Calculated properties

ωB97M-V//ωB97X-D3(BJ) gives gaseous CoMe(CO)4 (name: tetracarbonyl(methyl)cobalt) (remark: not checked against measurements; spin-contaminated) a vertical detachment energy of the rearranged anion of 2.42 eV.
r2SCAN on HSE06 geometries predicts that nitrogen at an interstitial site in monoclinic Ga2O3 (charge 0, spin 1/2, about C1 symmetry, nucleus: Ga with 3 O at 1.82 to 1.84 Å and 1 N at 1.89 Å, 1.89 Å from the atom with the most spin) (remark: the isotropic part lacks core polarization; in a test radical the isotropic part was over 25% off the all-electron value) has an isotropic hyperfine parameter a(⁶⁹Ga) of -79.2 MHz and an axial hyperfine coupling constant b of ⁶⁹Ga (with A∥ = a + 2b) of 5.41 MHz.
harmonic transition-state theory on RPBE//rev-vdW-DF2 gives the reaction SiCl2SiCl3* → SiCl3* + SiCl2* on Si-terminated C54-TiSi2(111) precovered with 8.8 Si per nm² (1.36 nm² cell) (remark: the barrier may be too high, as the path starts above the reactants' lowest state) a lg(k_fwd/s⁻¹) at 200 °C of -0.5, a lg(k_fwd/s⁻¹) at 300 °C of 1.8, a lg(k_fwd/s⁻¹) at 400 °C of 3.5 and a common logarithm of the rate constant of the back reaction in s⁻¹ per site, at 300 °C and unit coverages of 0.8.
HSE06 on r2SCAN geometries predicts that an O atom (bonded to 2 In and 1 Zn; 2.69 Å from the defect) at an O vacancy (charge +2; the missing O was bonded to 1 In, 1 Ga and 2 Zn; nearest metals Ga at 2.0 Å, Zn at 2.1 Å, Zn at 2.6 Å, In at 2.7 Å and Zn at 3.2 Å) in amorphous mixed oxide of indium, gallium and zinc in the atomic proportions 1:1:4 (remark: such values missed their lab check; a learned potential made the glass; includes a lasting rearrangement of the glass) has a ¹⁷O QCC (C_Q) of 5.10 MHz.
optB88-vdW//r2SCAN+rVV10 predicts that the reaction [C4H9S]* + Ru(EtCp)2 → EtCp* + [C4H9S]Ru(EtCp) (Ru(EtCp)2 = bis(ethylcyclopentadienyl)ruthenium) at a full inhibitor layer of butanethiol (bound by BuSH + OH* → C4H9S* + H2O; 3.3 per nm²), less one molecule per cell, on amorphous HfO2 with 6.7 OH per nm² (1.19 nm² cell) (remark: not checked against measurements; one patch of a glass that a learned potential made; the separated products may be too high) has a net reaction energy with reactants and products at infinite separation of 2.75 eV.
r2SCAN+rVV10 gives SiCl2/α-quartz SiO2(0001), geminal silanol density 9.7 nm⁻² (molecular adsorption, coverage 0.70 nm⁻²) a net charge of the adsorbed species by Bader partitioning of 0.03 e and a vacuum level shift upon adsorption of 0.42 eV.
rev-vdW-DF2//r2SCAN+rVV10 gives Cl2 adsorbed on the β-Si3N4(0001) surface bearing 6.0 F and 6.0 NH groups per nm² (molecular adsorption, coverage 0.67 nm⁻²) (remark: not checked against measurements) an adsorption energy (negative if bound) of -0.28 eV.
harmonic transition-state theory on RPBE//rev-vdW-DF2 predicts that the dissociation of adsorbed CH3C(CH2)N into adsorbed CH3C(CH)N and H on Mo(110) has a lg(k_fwd/s⁻¹) at 200 °C of 9.3, a lg(k_fwd/s⁻¹) at 300 °C of 10.0, a lg(k_fwd/s⁻¹) at 400 °C of 10.5 and a common logarithm of the rate constant of the back reaction in s⁻¹ per site, at 300 °C and unit coverages of 5.4.
r2SCAN + T-matrix and Boltzmann transport predicts that zinc at an interstitial site in C (Fd-3m, no. 227) (charge state +2, free-carrier scattering neglected) (remark: this method missed its lab check on dopants that give free carriers; may not be converged in the phonon mesh) has a kL (300 K, defect conc. 1e17 cm⁻³) of 2310 W m⁻¹ K⁻¹, a phonon thermal conductivity at 300 K and a defect density of 1 × 10¹⁸ cm⁻³ of 2090 W m⁻¹ K⁻¹, a phononic thermal conductivity at 300 K with 1 × 10¹⁹ defects per cubic centimetre of 1180 W m⁻¹ K⁻¹ and a lattice heat conductivity for 1 × 10²⁰ defects per cubic centimetre at 300 K of 300 W m⁻¹ K⁻¹.
B3LYP-D4/C-PCM predicts that the first intermediate in the aqueous cleavage of the Si-O bond of Si(OH)3-OAl(OH)3⁻ (a cluster model of a silicate of Al) by water (helped by H3PO4) (3 further explicit waters, etchant at 1 mol/L, associative path; at this point: adduct) has a silicon–oxygen separation along the bond to the leaving group of 1.712 Å.
HSE06 on r2SCAN+rVV10 geometries predicts that wurtzite-type GaN with calcium substituted on 33.3% and tantalum on 16.7% of the cation sites (zero stress, single Ga24Ca16Ta8N48 SQS, lowest-energy unconstrained switching path found, 48 f.u. reversed) (remark: not checked against measurements) has a polarisation switching barrier of 27.6 meV per formula unit.
hybrid DFT (HSE06) predicts that an O vacancy (charge +1; the missing O was bonded to 3 In; nearest metals In at 1.8 Å, In at 2.3 Å, In at 2.4 Å, Ga at 2.9 Å and Ga at 3.5 Å) in amorphous InGaZnO4 (cooled at 3 K/ps) (remark: not checked against measurements; a learned potential made the glass; it may ionize in a larger cell) has an energy relative to the average of the states with one more and one fewer electron (positive means this form is never stable) of 0.51 eV.
a mean-field microkinetic model on rev-vdW-DF2 (worse than guessing on published processes) gives Ru growth on Ru(0001) by thermal ALD with alternating pulses of (p-cymene)Ru(1,3-CHD) and H2 (doses: 10 Pa for 2 s then 100 Pa for 10 s, with 5 s purges, chd: 1,3-cyclohexadiene, cymene: p-cymene) (remark: this model missed its lab check; the model has no sink for the precursor's carbon, so any that stays limits growth; no growth of Ru, with solid C favoured; that may be false, as this functional puts deposition too far uphill; not yet steady) a net Ru loading per cycle at T = 100 °C of 0.043 atoms/nm².
ωB97M-V//ωB97X-D3(BJ) predicts that the gas-phase dissociative electron attachment e⁻ + Hf(NMe2)3(OEt) → Hf(NMe2)2(OEt)⁻ + NMe2 (remark: not checked against measurements) has a 0 K thermochemical threshold energy of 3.90 eV.
DFT (r2SCAN) predicts that an O atom (neighbours Zn at 1.95 Å (which has 4 O), Zn at 2.04 Å (4 O), In at 2.05 Å (5 O), In at 2.14 Å (6 O)) in amorphous mixed oxide of indium, gallium and zinc in the atomic proportions 1:1:2 (defect-free quenched configuration #1) (remark: not checked against measurements; a learned potential made the glass) has an initial-state oxygen 1s core-electron binding energy minus its mean value in the film without defects of -0.22 eV.
DFT (r2SCAN) predicts that oxygen at an interstitial site in TaC (Fm-3m, no. 225) (most stable position, O coordination: 1 C) has a shortest O-C interatomic distance of 1.37 Å and a distance from O to the nearest ideal C lattice site of 0.94 Å.
ωB97M-V//ωB97X-D3(BJ) gives the post-reactive complex for HN(CH3)2 + Si(O)(OSiH3)3 → CH3NHCH2 + Si(OH)(OSiH3)3 (gas phase) (doublet; second reactant: a molecular model of a non-bridging oxygen, which is an Si-O radical; surface modeled: silica) (remark: not checked against measurements) a ΔH(298 K) relative to separated reactants of -159.9 kJ mol⁻¹.
HISS gives N on O's site in amorphous Ga-Zn oxide (Ga:Zn = 1:5) (remark: a learned potential made the glass; not checked against measurements, and a related check on crystals missed) a standard deviation σ of the site-resolved reaction energies for filling oxygen vacancies of charge 0 from ½N2 to give defects of charge -1 with the Fermi level at the bottom of the conduction band of 0.53 eV and a standard deviation σ of the site-resolved reaction energies for filling oxygen vacancies of charge +2 from ½N2 to give defects of charge -1 with the Fermi level at the bottom of the conduction band of 0.95 eV.
PW6B95-D3(BJ)//ωB97X-D3(BJ) gives the reactant-side complex (gas-phase silylation, RhCl3 + SiH4 → Rh(SiH3)Cl2 + HCl) (multiplicity = 1) (remark: not checked against measurements; a ground state's spin is unsure) a ΔH(298 K) relative to separated reactants of -70.3 kJ mol⁻¹.
TASK on r2SCAN geometries gives ZnO (P63mc) with La on 2.78% of the Zn sites (1.2×10²¹ cm⁻³) (periodic array of neutral dopants, at the undoped r2SCAN lattice, no spin-orbit coupling) (remark: the same calculation in HSE06 missed its lab check) a computed Eg(charged) − Eg(neutral) for the undoped host with as many extra electrons in jellium of -0.068 eV, an absorption-edge blueshift for the pristine host with as many added electrons and a uniform compensating background of 1.225 eV, an electron effective mass from the plasma frequency (undoped host in jellium, same n) of 0.458 m₀ and a bare free-carrier plasmon energy of the impurity-free host with the same number of added electrons in jellium of 1.88 eV.
r2SCAN+rVV10 gives tetragonal-phase (P4mm) PbTiO3(001) with SrO-terminated SrRuO3(001) top and bottom contacts shorted together (17 cation planes thick, ending in TiO2, cubic perovskite SrRuO3 strained to fit the film, abrupt single-domain model, with Al in place of all the outermost cations at its top interface, polarized toward the top interface, reached by spontaneous reversal from the opposite polarity) (remark: not checked against measurements; sensitive to spin; carriers spilled into the film in r2SCAN+rVV10, so barriers and fields reflect a pinned band edge, not the interface) an out-of-plane internal field E_int in the film (positive if parallel to the polarization) of -2.9 MV/cm.
RPBE ΔSCF on r2SCAN+rVV10 geometries predicts that an O atom (bonded to C and Si, and to Al of the surface; one of 2 alike) of intact adsorbed Si(OEt)4 on clean (110)-oriented RuAl surface (1.00 nm⁻² coverage) (remark: not checked against measurements; at best metastable, as a reacted form is lower) has a core-level O 1s binding-energy shift (relative to O bonded to C and Si in gaseous Si(OEt)4, after adding the adsorbate-free surface's work function) of -1.38 eV.
hybrid DFT (HSE06) gives a palladium atom occupying a silicon lattice site in 3C-SiC (F-43m, no. 216) a nearest-neighbour Pd–C distance, charge state +2 of 2.00 Å, an off-center displacement of Pd (charge state +2) of 0.01 Å, a nearest-neighbour Pd–C distance, charge state +1 of 2.01 Å, an off-center displacement of Pd (charge state +1) of 0.02 Å, a nearest-neighbour Pd–C distance, charge state 0 of 2.03 Å and an off-center displacement of Pd (charge state 0) of 0.00 Å.
PBE0-D3(BJ) gives the gas-phase reaction BH → B + H (remark: not checked against measurements) a bond-breaking enthalpy at 298 K of 330.2 kJ mol⁻¹ and an entropy of reaction at 298 K and 1 bar of 96 J/(mol K).